{"formula": "Al4GaGeTi2 (112) surface", "sg": "C2/m, no. 12", "xc": "PBEsol", "vacuum work function [eV]": 4.24}
{"formula": "GaIrMn (10-12) surface", "sg": "P6_3/mmc, no. 194", "xc": "r²SCAN", "vacuum work function [eV]": 4.58}
{"formula": "tetragonal Mo5Si3", "sg": "I4/mcm", "case": "(210) surface", "xc": "r²SCAN", "vacuum work function [eV]": 4.51}
{"formula": "BrPSn2 (10-14) surface", "sg": "R-3m, no. 166", "xc": "r²SCAN+rVV10", "vacuum work function [eV]": 3.88}
{"formula": "Mo2TaW2 (10-11) surface", "sg": "R-3m, no. 166", "xc": "r²SCAN", "vacuum work function [eV]": 3.67}
{"formula": "C6Cl6NaSc7Ta2 (001) surface", "sg": "C2/m, no. 12", "xc": "r²SCAN", "vacuum work function [eV]": 1.70}
{"formula": "Au2Cr3Ir2 (001) surface", "sg": "I4/mmm, no. 139", "xc": "r²SCAN", "vacuum work function [eV]": 4.39}
{"formula": "AuNTi2 (170) surface", "sg": "Cmcm, no. 63", "xc": "r²SCAN", "vacuum work function [eV]": 3.84}
{"formula": "Al2SiTi (110) surface", "sg": "I-4m2, no. 119", "xc": "r²SCAN", "vacuum work function [eV]": 4.04}
{"formula": "GeHfSi (010) surface", "sg": "Cmcm, no. 63", "xc": "r²SCAN", "vacuum work function [eV]": 4.23}
{"formula": "PW2 (100) surface", "sg": "P2_1/m, no. 11", "xc": "r²SCAN", "vacuum work function [eV]": 4.46}
{"formula": "Mg2Cu3Ga", "sg": "R-3m", "case": "(11-20) surface", "xc": "r²SCAN", "vacuum work function [eV]": 4.11}
{"formula": "Ga5N4Ti8 (0001) surface", "sg": "P-6m2, no. 187", "xc": "r²SCAN", "vacuum work function [eV]": 4.20}
{"formula": "tungsten tetraboride (01-12) surface", "sg": "R-3m, no. 166", "xc": "r²SCAN+rVV10", "vacuum work function [eV]": 4.99}
{"formula": "Ag5Cu2I8", "sg": "P-42m", "case": "(100) surface", "xc": "r²SCAN", "vacuum work function [eV]": 6.01}
{"formula": "CaRh3Ga2", "sg": "P6/mmm", "case": "(20-21) surface", "xc": "r²SCAN", "vacuum work function [eV]": 4.13}
{"formula": "tantalum (110) surface", "sg": "Im-3m, no. 229", "xc": "r²SCAN", "vacuum work function [eV]": 4.85, "expt.": "work function = 4.8 eV (bcc, single crystal, (110) face, thermionic emission)"}
{"formula": "hR24-tungsten triboride (11-23) surface", "xc": "r²SCAN", "vacuum work function [eV]": 4.87}
{"formula": "AlCCa (01-18) surface", "sg": "R-3m, no. 166", "xc": "r²SCAN+rVV10", "vacuum work function [eV]": 2.59}
{"formula": "Sr3CuZn2Si3", "sg": "Cmcm", "case": "(011) surface", "xc": "LDA", "vacuum work function [eV]": 3.60}
{"formula": "B4Hf2N4Zr5 (0001) surface", "sg": "R-3m, no. 166", "xc": "r²SCAN", "vacuum work function [eV]": 4.74}
{"formula": "GePa3 (100) surface", "sg": "I-42m, no. 121", "xc": "r²SCAN", "vacuum work function [eV]": 3.20}
{"formula": "AlRu2Si (101) surface", "sg": "P4/mmm, no. 123", "xc": "r²SCAN", "vacuum work function [eV]": 4.80}
{"formula": "CaAuSb", "sg": "F-43m", "case": "(100) surface", "xc": "r²SCAN", "vacuum work function [eV]": 3.60}
{"formula": "MgAlTaWN4", "sg": "Pmn21", "case": "(010) surface", "xc": "r²SCAN", "vacuum work function [eV]": 3.33}
{"formula": "B3CoTa (101) surface", "sg": "Cmcm, no. 63", "case": "without spin polarization", "xc": "r²SCAN", "vacuum work function [eV]": 4.67}
{"formula": "WSi2", "sg": "C2/m", "case": "(010) surface", "xc": "r²SCAN", "vacuum work function [eV]": 4.25, "expt.": "WSi2 (I4/mmm): work function = 4.62 eV"}
{"formula": "PtTe4", "sg": "P2/m", "case": "(001) surface", "xc": "r²SCAN+rVV10", "vacuum work function [eV]": 4.69}
{"formula": "Lu2Pd (001) surface", "sg": "I4/mmm, no. 139", "xc": "r²SCAN+rVV10", "vacuum work function [eV]": 3.55}
{"formula": "Mo7V (111) surface", "sg": "P4/mmm, no. 123", "xc": "r²SCAN", "vacuum work function [eV]": 4.12}
{"formula": "La2Ru2Tm3 (01-1) surface", "sg": "P-1, no. 2", "xc": "r²SCAN", "vacuum work function [eV]": 2.64}
{"formula": "Ga8In2Ni3Pt2 (0001) surface", "sg": "R-3m, no. 166", "case": "without spin polarization", "xc": "r²SCAN", "vacuum work function [eV]": 3.93}